- boron monoarsenide (BAs) (space group F-43m, No. 216), interstitial copper at a coherent (111) twin boundary, rotation-related twin domains, q = +1, E − E_bulk, with E_bulk at its most stable bulk site on the polar boundary's lower-energy side: HSE06 on r2SCAN geometries (VASP) (remark: not checked against measurements; uncertain by about 0.005 eV from the potential step across the fault) site energy E_site for a position adjacent to 4 B and offset 2.5 Å from the middle of the fault toward the cation-polar face 0.010 eV, site energy at 3.1 Å from the fault center toward the anion face, next to 4 B -0.007 eV
- Mo3Al (space group Pm-3n, No. 223), copper diffusion via vacancies, Mo-site substitutional–vacancy pair, vacancy also on the Mo site: r2SCAN q_Bader(Cu) at the transition state -0.72 e, magnetic moment of Cu at the transition state 0 μB, transition-state relaxation volume -2.6 Å^3, minimum Cu-Al distance at the transition state 2.49 angstrom, minimum Cu-Mo distance at the transition state 2.51 angstrom
- zircon-type hafnium(IV) silicate, complex formed by silicon on the hafnium site and silicon on the hafnium site (Si_Hf–Si_Hf), charge +3, spin 3/2, about C1 symmetry, nucleus: O with 1 Si at 1.71 Å and 1 Hf at 2.33 Å, 3.05 Å from the atom with the most spin: HSE06 ¹⁷O principal hyperfine coupling constant (smallest in magnitude) 23.8 MHz, ¹⁷O HFC principal value Aii (second largest in magnitude) 27.1 MHz, largest-magnitude principal value of the ¹⁷O hyperfine tensor -103 MHz, core correction A1c to the ¹⁷O Fermi-contact hyperfine coupling 37.1 MHz
- a-GaZnO (Ga:Zn = 5:1), O atom (bonded to 1 Ga and 2 Zn at 1.82 to 1.94 Å), pristine structure from quench run 6: LAK on r2SCAN geometries (remark: such values missed their lab check; a learned potential made the glass) C_Q(¹⁷O) 4.52 MHz
- 6-layer WS2 film with stacking AbA BcB AbA CaC AbA BcB, lettered from the bottom, stacking order: bottom → top, anions: uppercase: LDA (remark: not checked against measurements) interlayer spacing between layers 1 and 2 from the bottom (nearest atomic planes) 2.934 angstrom, interlayer spacing between layers 2 and 3 from the bottom (nearest atomic planes) 2.940 angstrom, interlayer spacing between layers 3 and 4 from the bottom (nearest atomic planes) 2.944 angstrom, interlayer spacing between layers 4 and 5 from the bottom (nearest atomic planes) 2.942 angstrom, interlayer spacing between layers 5 and 6 from the bottom (nearest atomic planes) 2.934 angstrom
- nickel monoaluminide (NiAl) (space group Pm-3m, No. 221), Bi dissolved, element-rich limits at μi = μi(pure element) or where a vacancy formation energy reaches zero, other compounds neglected: RPBE on r2SCAN geometries (remark: the same calculation in r2SCAN missed its lab check; may not be converged with the cell's size; this route is in doubt) equilibrium activation energy for diffusion by the Ni vacancy mechanism, relative to its most stable site (Ni-rich limit) 5.58 eV, equilibrium activation energy Q for diffusion via Ni vacancies in the Al-rich limit, measured from its lowest-energy site 2.46 eV
- gaseous OsC10H17 in the saturated vapor over solid Os2(C5Me5)2H4, crystal of discrete molecules packed in P2/c, 2 f.u. in the primitive cell: r2SCAN-D4//rev-vdW-DF2 (remark: the same calculation in rev-vdW-DF2 missed its lab check on differences between like compounds; melting and decomposition are ignored; this method overstates metal-organics' vapor pressures, on average over tenfold; a very soft mode may overstate the entropy and pressure) molar fraction at a saturation vapour pressure of 1 Torr 5.3e-26
- clean Si(001)-(2×1) surface, band of the Sn-H stretch of SnH3 bonded to Ge (one mode per cell) at the reacting site after the step SnH4(g) → SnH3* + H* (at neighbouring atoms of two dimers in one row (bare Ge and bare Ge)), supercell cross-section 2.4 nm²: r2SCAN+rVV10 (remark: the product may have lower forms) average length of the bonds undergoing the stretching vibration 1.710 angstrom, Cartesian force constant of the bonded pair projected onto the bond axis 12.8 eV/Å²
- MgO (space group Fm-3m), Ti on Mg's site next to a vacancy of Mg, charge +2, spin 1, about C2v symmetry, nucleus: Mg with 6 O at 2.00 to 2.24 Å, 2.24 Å from the atom with the most spin, mean of 2 alike: DD-PBE0 on HSE06 geometries (remark: HSE06, which gave the structure, may spread the hole too far; the isotropic part lacks core polarization) ²⁵Mg Fermi contact term a_iso 2.69 MHz, b(²⁵Mg) = (A∥ − a)/2 -0.44 MHz
- α-quartz silicon(IV) oxide, mercury at the silicon position (Hg_Si), charge +1, spin 3/2, about C1 symmetry, nucleus: Si with 4 O at 1.60 to 1.67 Å, 1.67 Å from the atom with the most spin: HSE06 (remark: a lower, rearranged state exists; the ground state is unsure; the isotropic part lacks core polarization) smallest-magnitude principal value of the ²⁹Si hyperfine tensor 10.4 MHz, ²⁹Si principal hyperfine coupling constant (intermediate in magnitude) 11.1 MHz, largest-magnitude principal value of the ²⁹Si hyperfine tensor 11.7 MHz
- wurtzite beryllium monoxide (space group P63mc, No. 186), arsenic interstitial (As_i), charge state +3, free-carrier scattering neglected, directionally averaged: HSE06 (partly with r2SCAN force constants) + T-matrix and Boltzmann transport (remark: the same calculation in r2SCAN missed its lab check on dopants that give free carriers; the defect's scattering is probably a little low) defect density required to reduce the lattice thermal conductivity by 10% at 300 K 2.5e+18 per cm³, defect density required to reduce the lattice thermal conductivity by 50% at 300 K 2.7e+19 per cm³
- Ru(10-10) surface carrying 6.5 adsorbed hydrogen atoms per nm², with no termination before adsorption, reaction H(g) → H(surface), 0.92 nm^2 surface supercell: rev-vdW-DF2//r2SCAN+rVV10 (remark: r2SCAN+rVV10 missed its lab check; its electronic state is in doubt; r2SCAN+rVV10's magnetism here may be an artefact) avg. reaction energy, zero to current coverage -3.00 eV
- amorphous In-Ga oxide (In:Ga = 2:1), Ga atom (bonded to 5 O; to 4 O without the defect; 2.80 Å from the defect) at an O vacancy holding two H (charge 0; as two H on metals; the missing O was bonded to 2 In and 2 Ga; nearest metals In at 1.9 Å, Ga at 2.1 Å, In at 2.1 Å, Ga at 2.9 Å and Ga at 3.4 Å): r2SCAN (remark: not checked against measurements; a learned potential made the glass; includes a lasting rearrangement of the glass; with the core hole its sign may differ) initial-state contribution to the Ga 1s binding energy shift from the average over Ga atoms in the defect-free film -0.05 eV, defect-induced initial-state shift in the Ga 1s binding energy of the same atom -0.15 eV
- O diffusion along the Σ3(111)[1-10] symmetric tilt GB in bcc Mo: PBEsol (remark: the same calculation in r2SCAN missed its lab check; the path in the bulk is nearly flat, and its top is unsure) activation energy difference relative to bulk diffusion, along the easiest direction 1.57 eV, Ea,gb(min) − Ea,bulk + ΔE_seg -1.00 eV
- intermediate formed when HfI4 undergoes gas-phase ligand exchange with Al(C2H5)3 to yield Hf(C2H5)I3 and Al(C2H5)2I, on the singlet surface, new bonds made with the old ones still present: ωB97X-D3(BJ) Hf–I distance (bond broken in the reaction) 2.93 angstrom, Hf-I MBO (bond broken on reaction) 0.65, Al–C distance (bond broken in the reaction) 2.02 angstrom, Al-C MBO (bond broken on reaction) 0.69, r_Hf–C (bond formed during the reaction) 2.57 angstrom, Mayer bond order (MBO) of the Hf–C bond created during the reaction 0.43
- H-covered Ge(111), reaction SiCl2(g) + H* → SiHCl2* (insertion in a surface bond) at a surface Ge atom, 1.25 nm² cell: RPBE//r2SCAN+rVV10 (remark: not checked against measurements) adsorption energy of the reactant before it reacts (negative values mean binding) 0.02 eV, reaction energy ΔE, separated reactants → product -1.25 eV
- reaction of [Al(C2H4NO2)(H2O)4]²⁺ with C2H4NO2⁻ in water to give [Al(C2H4NO2)2(H2O)2]⁺ and 2 H2O, ligand, in any protonation state: glycinate: r2SCAN-D4/SMD//B3LYP-D4 with no outer waters (remark: the same calculation in ωB97M-V/SMD missed its lab check; the method's mean absolute error on like measurements is 10.1 log units) lg K for complex formation at 25 °C 16.9
- ordered Hf0.5Zr0.5O2 (space group Pc, No. 7), complex formed by strontium at the hafnium position and tungsten at the hafnium position (Sr_Hf–W_Hf), ordered alloy, lowest-energy configuration for each charge state: r2SCAN (remark: the supercell may bias an open shell's anisotropy; not checked against measurements) dΔE_f/dε for (001) in-plane biaxial strain (positive in tension), q = -1, εF = 0 at the VBM -162 meV/%, strain coefficient of the formation energy for uniaxial stress along [100], tension positive, charge state q = -1, EF = VBM -23 meV/%
- amorphous In-Zn oxide (In:Zn = 1:5), Zn atom (neighbours O at 1.92, 1.96 and 1.97 Å; nearest metal Zn at 2.91 Å; 4.09 Å from the defect) at an O vacancy holding one H (charge 0; as H on metal; the missing O was bonded to 1 In and 3 Zn; nearest metals Zn at 1.9 Å, Zn at 2.2 Å, Zn at 2.2 Å, In at 2.7 Å and Zn at 3.1 Å): LAK on r2SCAN geometries (remark: not checked against measurements; a learned potential made the glass; it may ionize in a larger cell; the isotropic part lacks core polarization; this form is never the stable one in HSE06) ⁶⁷Zn isotropic hyperfine parameter A_iso 155 MHz, ⁶⁷Zn hyperfine principal value (smallest in magnitude) 146 MHz, principal value of A(⁶⁷Zn) with the second-largest magnitude 149 MHz, ⁶⁷Zn hyperfine tensor eigenvalue of greatest magnitude 171 MHz
- the reaction Rh(hfac)(CO)2* → Rh(CO)2* + hfac* on Rh(111) precovered with 2.5 I per nm², 1.57 nm² cell, hfac: hexafluoroacetylacetonate: RPBE//rev-vdW-DF2 (remark: a ligand is bound by another atom than usual; the barrier may be too high, as the path starts above the reactants' lowest state) reverse barrier height, Eb,rev, from products at infinite separation on the surface 0.95 eV
- zinc monosulfide (ZnS) (space group F-43m, No. 216), O_S at the Zn core of the 30° Shockley partial dislocation, Burgers vector 1/6⟨112⟩, line along ⟨110⟩, glide plane (111), core structure: glide set, unreconstructed, one defect per 15.2 Å of line: r2SCAN (remark: not checked against measurements) 0/-2 charge-state transition energy at the dislocation core, referenced to the bulk valence band edge 1.80 eV
- bare (10-10) face of beta-Si3N4, N atom (bonded to 2 C and Si, and to Si of the surface) of intact adsorbed SiMe3(NMe2), θ = 0.76 nm⁻²: r2SCAN ΔSCF on r2SCAN+rVV10 geometries (remark: its lab check passed, but had no case like this; a bond of the surface opens) binding energy Eb of the nitrogen 1s level with respect to the vacuum level of the surface without adsorbates (calibrated to one measured line) 406.53 eV, EB(N 1s) − EB(substrate N 1s) 3.01 eV, ΔBE_initial(N 1s) vs. substrate peak 2.67 eV, core-hole screening contribution to the N 1s BE shift relative to the substrate signal 0.34 eV
- clean Si0.5Ge0.5(100)-p(2×2) with buckled dimers, surface Ge atom (bonded to 3 Si, and to Al of the adsorbate; 0.4 Å below the adsorbate-free surface's top heavy atom) beside intact adsorbed AlCl3, θ = 0.82 nm⁻²: r2SCAN+rVV10 (remark: one random arrangement of the alloy) shortest Ge–Si bond length 2.41 angstrom, distance from Ge to its farthest bonded Si neighbor 2.43 angstrom, Ge(surface)-Al(adsorbate) bond distance 2.47 angstrom
- a-GaZnO (Ga:Zn = 2:1), Zn atom (bonded to 5 O; 2.07 Å from the defect) at an O vacancy with one H 3.6 Å away (charge -1; as H on metal; the missing O was bonded to 2 Ga and 1 Zn; the metals nearest to the vacant site are Ga at 1.5 Å, Ga at 1.6 Å, Zn at 2.1 Å, Ga at 3.2 Å and Ga at 3.2 Å): HSE06 on r2SCAN geometries (remark: such values missed their lab check; a learned potential made the glass; metals trap two of the electrons; includes a lasting rearrangement of the glass) zinc-67 quadrupolar coupling C_Q -11.5 MHz